{"compound": "the aqueous cleavage of the Sc-N bond of Sc(OH)F(H2O)-NHSc(OH)2(H2O) (a cluster model of ScN) by HCl", "system": "3 further explicit waters, etchant at 1 mol/L, its parts already together, a path on which the metal first binds the new group", "method": "ωB97M-V/SMD//B3LYP-D4", "remark": "this method missed its lab check; the change with temperature is unreliable; the metal has fewer neighbors than in many solids, so may react far more easily than its film; the metal may hold too few waters; ωB97M-V's barriers on metals are below measured ones; forms with a further bridge, which can be much lower, were left out", "Δ‡G at 80 °C (greatest increase from the reactants or any preceding local minimum) [kJ mol⁻¹]": 55.5, "base-10 logarithm of the per-bond Eyring rate in s⁻¹ at 80 °C and a pre-associated etchant concentration of 1 mol L⁻¹": 4.7}
{"compound": "aqueous cleavage of the Ge-Ge bond of Ge(OGeH3)(GeH3)2-GeH3 (a cluster model of germanium under its native oxide) by F⁻", "system": "3 further explicit waters, etchant at 1 mol/L, direct path with no adduct", "method": "ωB97M-V/SMD//B3LYP-D4", "remark": "this method missed its lab check; the change with temperature is unreliable; ωB97M-V's barriers for Ge and SiGe are far above those from measured etch rates", "Δ‡G at 80 °C (greatest increase from the reactants or any preceding local minimum) [kJ mol⁻¹]": 145.7, "per-bond log10 TST rate (rate in s⁻¹) for 1 M etchant at T = 80 °C": -8.7}
{"compound": "the aqueous cleavage of the Ge-H bond of Ge(SiH3)3-H (a cluster model of SiGe) by water (helped by H3PO4)", "system": "3 further explicit waters, etchant at 1 mol/L, direct path with no adduct", "method": "ωB97M-V/SMD//B3LYP-D4", "remark": "this method missed its lab check; the change with temperature is unreliable; ωB97M-V's barriers for Ge and SiGe are far above those from measured etch rates", "Δ‡G at 80 °C (greatest increase from the reactants or any preceding local minimum) [kJ mol⁻¹]": 160.5, "per-bond log10 TST rate (rate in s⁻¹) for 1 M etchant at T = 80 °C": -10.9, "Δ‡G at 160 °C (greatest increase from the reactants or any preceding local minimum) [kJ mol⁻¹]": 175.2, "per-bond log10 TST rate (rate in s⁻¹) for 1 M etchant at T = 160 °C": -8.2}
{"compound": "aqueous cleavage of the Si-O bond of Si(OH)F2-OH by two HF", "system": "3 further explicit waters, etchant at 1 mol/L, its parts already together, associative path", "method": "ωB97M-V/SMD//B3LYP-D4", "remark": "this method missed its lab check; the change with temperature is unreliable", "Δ‡G at 80 °C (greatest increase from the reactants or any preceding local minimum) [kJ mol⁻¹]": 50.4, "base-10 logarithm of the per-bond Eyring rate in s⁻¹ at 80 °C and a pre-associated etchant concentration of 1 mol L⁻¹": 5.4}